First-principles data

Q: What does r²SCAN give for the strontium–vacancy complex (Sr$_\text{La}$–v$_\text{O}$) in hexagonal La$_{2}$O$_{3}$ (No. 164) (-1 charge state, on the 6-fold coordinated O site (O–La = 2.73 Å)) (remark: such values missed their lab check, which had only other elements)?
A: The initial-state La 3d binding-energy shift from the perfect crystal (mean over 2 atoms 3.1 Å from the defect's centre, the lower in value of 2 sorts there) is -0.27 eV, the initial-state La 3d binding-energy shift from the perfect crystal (mean over 2 atoms 3.1 Å from the defect's centre, the higher in value of 2 sorts there) is -0.21 eV and the initial-state La 3d binding-energy shift from the perfect crystal (one atom 4.2 Å from the defect's centre) is -0.23 eV.

Q: What does r²SCAN give for titanium on the aluminum site in rhombohedral LaAlO$_{3}$ (defect charge of +1) (remark: such values missed their lab check, which had only other elements)?
A: The initial-state La 3d binding-energy shift from the perfect crystal (mean over 8 atoms 3.3 Å from the defect's centre) is 0.15 eV and the initial-state Al 2p binding-energy shift from the perfect crystal (mean over 2 atoms 3.8 Å from the defect's centre) is 0.11 eV.